Computed values

[r2SCAN+rVV10//rev-vdW-DF2] dissociation of adsorbed Mo(CH2CHCH2)2 into adsorbed Mo(CH2CHCH2)(CH2CHCH) and H on Mo(110) (remark: the same calculation in rev-vdW-DF2 missed its lab check): intrinsic activation energy of the surface step, from the adsorbed reactant = 0.68 eV